compound; space group; case; method; remark; average B–Si bond length (3 bonds of the defect B, 64-site supercell, single k-point) [Å]
zinc blende Si0.5Ge0.5; F-43m, No. 216; vacancy-B pair (Va_Si–B_Ge), atomically ordered alloy, C_3v-symmetric defect with q = -1; PBEsol at r2SCAN's lattice; "the ground state's spin is unsure; another spin is lower in r2SCAN"; 2.028